First-principles data

($\bar{1}$11)-oriented monoclinic HfO$_2$ after surface hydroxylation (2.3 × 10¹⁴ terminal and 2.3 × 10¹⁴ bridging OH groups/cm²), surface O atom (bonded to H and Hf; 0.4 Å above the adsorbate-free surface's top heavy atom) beside intact adsorbed Ti(OMe)4, 0.76 nm⁻² coverage by r²SCAN on r²SCAN+rVV10 geometries (remark: a bond of the surface opens) -> initial-state Bader charge of O (no core hole) -1.30 e, net Bader charge of the core-ionized oxygen atom, core-hole charge included -0.80 e
hydroxylated α-Al$_2$O$_3$(0001) (15.3 bridging OH/nm²), O atom (in C4FeO4; bonded to C; 3.8 Å above the adsorbate-free surface's top heavy atom; one of 2 alike) of the adsorbed product of the step Fe(CO)5 → Fe(CO)4* + CO, 0.73 nm⁻² coverage by r²SCAN on r²SCAN+rVV10 geometries (remark: the product may have lower forms; less sure, as electrons probably drifted into a level that the hole pulls down) -> net Bader charge of the core-ionized oxygen atom, core-hole charge included -0.68 e, Bader electrons gained by the adsorbate upon core-hole creation (overestimates the charge transfer) 0.15
low-cristobalite SiO$_2$ (101) facet terminated by single silanols at 4.9/nm², surface O atom (bonded to Si, and to Sb of the adsorbate; 0.3 Å below the adsorbate-free surface's top heavy atom) beside the adsorbed product of the step O-H* + Sb(OEt)3 → O-Sb(OEt)2* + EtOH, 0.61 nm⁻² coverage by r²SCAN on r²SCAN+rVV10 geometries (remark: the product may have lower forms; less sure, as electrons probably drifted into a level that the hole pulls down) -> net Bader charge of the core-ionized oxygen atom, core-hole charge included -0.85 e
monoclinic zirconium dioxide, F$_{\mathrm{O}}$-Hf$_{\mathrm{Zr}}$ associate, defect charge +1, O site with CN = 3, host d(O–Zr) = 2.05–2.16 Å by r2SCAN -> mean Bader charge on 2 O atoms at 3.1 Å from the defect centre -1.30 e, q$_{Bader}$(Zr) for one atom 3.2 Å from the defect center 2.68 e, Bader charge of one O atom 3.3 Å from the defect center (lower value of the 2 types at that distance) -1.36 e, Bader charge of one O atom 3.3 Å from the defect center (higher value of the 2 types at that distance) -1.30 e, q$_{Bader}$(O) for one atom 3.5 Å from the defect center -1.36 e, q$_{Bader}$(O) for one atom 4.2 Å from the defect center -1.36 e
HfZrO4 [Pc], N on O's site next to Ti on Hf's site, polar orthorhombic phase, Hf and Zr in alternate (001) planes, charge +1, on the O site with 2 Hf at 2.04 to 2.14 Å and 1 Zr at 2.17 Å, atom: O with 1 N at 1.51 Å, 1 Ti at 1.92 Å and 1 Zr at 2.24 Å, 1.5 Å from the defect by r2SCAN -> ground-state partial charge on oxygen from Bader analysis -0.88 e, shift in the QTAIM atomic charge of O from its value in the defect-free crystal 0.44 e